r2SCAN+rVV10 run on silicon (100)-(2×1) surface with one NH2 group and one hydrogen atom per dimer and the groups lined up on one side of the row, loss peak (mostly the scissor of NH2 bonded to Si) in the infrared difference spectrum (after less before, reacting groups only, field normal to the surface, 20 cm-1 line width) of the step N-H* + MoO2Cl2 → N-MoO2Cl* + HCl, 1.2 nm² surface cell (remark: not checked against measurements; this method's intensities are noisy on Si and Ge, and weak ones by twofold or more; the product may have lower forms) finished: IR intensity loss per cell (equivalent single line of the same peak height) = 20 km/mol